Stillinger-Weber (force field) predicts that ZnHg3TeSe3 (space group Cm) has a G_H of 20.41 GPa, a Young's modulus (Voigt–Reuss–Hill average) of 54.37 GPa, an isotropic Poisson ratio (VRH) of 0.332, a v_L (polycrystal) of 3.261 km/s, a S-wave velocity of the polycrystalline material of 1.635 km/s and a Debye temperature derived from elastic moduli of 179.7 K.
WC predicts that LaPdIrGe2 (space group I-4m2) has a density of states within about 0.2 eV of the Fermi energy of 0.826 states/eV per atom.
HSE06 predicts that barium tritelluride (space group C2/m) has an enthalpy of formation of -1.0 eV/atom.
r2SCAN predicts that AlIn2Se2P2 (space group C2/m) has a mass per unit volume of 5.105 g/cm³, a mean nearest-neighbour distance of 2.581 Å, an a of 11.88 Å, a b of 3.809 Å, a lattice parameter c of 6.940 Å and a lattice angle β of the conventional cell of 99.10 degrees.